BaBiO<sub>2</sub>Cl (Cmcm), under biaxial strain of +2% in the (001) plane; LDA (remark: doubtful); harmonic mean of the directional hole effective masses: 2.769 m_e
InGa<sub>4</sub>P<sub>5</sub> (R3m); SCAN; harmonic mean of the directional hole effective masses: 0.274 m_e
Al<sub>2</sub>BP<sub>3</sub> (P3m1), with the lattice vectors of Ga<sub>2</sub>BP<sub>3</sub>; r²SCAN; harmonic mean of the directional hole effective masses: 0.350 m_e
SiGe (C2/m), ε<sub>biax</sub> = +1.5% in the (100) plane, all other strains zero; GLLB-SC; harmonic mean of the directional hole effective masses: 0.133 m_e
Sn2CdS3 (P-3m1); mBJ; harmonic mean of the directional hole effective masses: 0.431 m_e
La2TaNbO8 (P2), +0.5% uniaxial strain along [001]; GGA-PBEsol; harmonic mean of the directional hole effective masses: 1.884 m_e; strain energy: 0.154 meV/atom; longitudinal stress in uniaxial tension (+) or compression (−): 0.907 GPa
rorisite (CaFCl), under biaxial strain of +1.2% in the (100) plane; GGA-PBE (remark: doubtful); harmonic mean of the directional hole effective masses: 5.977 m_e
Mg2GeSiO6 (R3); GGA-PBE; harmonic mean of the directional hole effective masses: 2.272 m_e
Ag2PbO2 (C2/c), -3% uniaxial strain along [100], other dimensions held; GGA-PBE (remark: doubtful); harmonic mean of the directional hole effective masses: 0.933 m_e
ZrTiO4 (Pmma), +1.5% uniaxial strain along [010]; r²SCAN; harmonic mean of the directional hole effective masses: 1.756 m_e
InBAlN<sub>3</sub> (P2<sub>1</sub>); r²SCAN; harmonic mean of the directional hole effective masses: 0.953 m_e
HfZr<sub>2</sub>TiO<sub>8</sub> (Cm); GGA-PBE; harmonic mean of the directional hole effective masses: 3.572 m_e
cubic perovskite PbSnO<sub>3</sub> (Pm-3m); GGA-PBE (remark: doubtful); harmonic mean of the directional hole effective masses: 1.446 m_e
AlGa2N3 (Cc), -1.5% uniaxial strain along [100], other dimensions held; GGA-PBEsol; harmonic mean of the directional hole effective masses: 0.517 m_e; strain energy: 3.049 meV/atom; longitudinal stress in uniaxial tension (+) or compression (−): -5.748 GPa
Hf3TiSe8, sheet, +1% uniaxial strain in its plane, at right angles to a shortest lattice vector; GGA-PBE (remark: doubtful: the gap is so narrow that the bands may be inverted); harmonic mean of the directional hole effective masses: 0.150 m_e
SnSi<sub>4</sub>C<sub>5</sub> (R3m); GGA-PBEsol; harmonic mean of the directional hole effective masses: 0.602 m_e
GeSi<sub>2</sub>S<sub>6</sub> (C222); GGA-PBE (remark: doubtful); harmonic mean of the directional hole effective masses: 1.102 m_e
Al<sub>3</sub>B<sub>5</sub>N<sub>8</sub> (Cm), +2% axial strain in the [100] direction; r²SCAN (remark: doubtful); harmonic mean of the directional hole effective masses: 0.770 m_e
ScCu<sub>2</sub>GaO<sub>4</sub> (P-3m1), under biaxial strain of -3% in the (0001) plane; PBEsol+U (remark: doubtful); harmonic mean of the directional hole effective masses: 1.458 m_e
InNbO<sub>4</sub> (Cmmm), under biaxial strain of -1% in the (001) plane; LDA; harmonic mean of the directional hole effective masses: 1.909 m_e; strain energy: 2.546 meV/atom; mean in-plane stress (negative in compression): -3.358 GPa
Cs<sub>2</sub>Ge<sub>2</sub>Cl<sub>3</sub>Br<sub>3</sub> (P4mm), with the lattice vectors of Cs<sub>2</sub>Sn<sub>2</sub>Cl<sub>3</sub>Br<sub>3</sub>; GGA-PBEsol; harmonic mean of the directional hole effective masses: 0.153 m_e
InAlN<sub>2</sub> (Cm); revTPSS; harmonic mean of the directional hole effective masses: 0.401 m_e
SnGe<sub>5</sub>N<sub>8</sub> (R-3m); r2SCAN+rVV10 (remark: doubtful); harmonic mean of the directional hole effective masses: 0.798 m_e
B1 CsCl; GGA-PBEsol (remark: doubtful); harmonic mean of the directional hole effective masses: 1.797 m_e
Ga<sub>5</sub>P<sub>3</sub>As<sub>2</sub> (R3m), -4.5% axial strain in the [1-100] direction; vdW-DF2; harmonic mean of the directional hole effective masses: 0.135 m_e
Bi<sub>2</sub>S<sub>3</sub>, ultrathin sheet; GGA-PBEsol (remark: doubtful: two programs disagree under PBEsol); harmonic mean of the directional hole effective masses: 0.600 m_e
LiBiV<sub>4</sub>O<sub>12</sub> (P-1), at p = 7.5 GPa; LDA+U (remark: doubtful); harmonic mean of the directional hole effective masses: 0.795 m_e
Sn3SSe5, sheet; r²SCAN; harmonic mean of the directional hole effective masses: 0.404 m_e
LiBiSn<sub>2</sub>O<sub>6</sub> (R3), at p = 8 GPa; SCAN; harmonic mean of the directional hole effective masses: 1.583 m_e
scheelite SrWO<sub>4</sub>, +1.2% axial strain in the [001] direction; GGA-PBEsol; harmonic mean of the directional hole effective masses: 2.401 m_e; strain energy: 0.431 meV/atom; longitudinal stress in uniaxial tension (+) or compression (−): 0.993 GPa
ZrTi<sub>3</sub>O<sub>8</sub> (Immm), ε<sub>biax</sub> = +2% in the (001) plane, all other strains zero; GGA-PBEsol; harmonic mean of the directional hole effective masses: 2.350 m_e; strain energy: 15.80 meV/atom; mean in-plane stress (negative in compression): 11.50 GPa
monoclinic HfO<sub>2</sub> (P2<sub>1</sub>/c), under biaxial strain of +2.4% in the (001) plane; GGA-PBE (remark: doubtful); harmonic mean of the directional hole effective masses: 2.417 m_e